{"formula": "ordered Mg0.5Hg0.5Se0.5Te0.5", "sg": "Pmm2", "xc": "PBE0", "calculated smallest direct gap [eV]": 1.742}
{"formula": "ordered In0.5Ga0.5S", "sg": "P63mc", "xc": "DFT-LDA", "calculated smallest direct gap [eV]": 0.829}
{"formula": "ordered HgAg2Cl2.5Br0.5", "sg": "P3m1", "xc": "GGA-PBE", "remark": "doubtful: the gap is so narrow that the bands may be crossed or inverted", "calculated smallest direct gap [eV]": 0.091}
{"formula": "NaSbBr2Cl2", "sg": "Pm", "case": "+1% equibiaxial strain in (100)", "xc": "vdW-DF-cx", "calculated smallest direct gap [eV]": 2.121}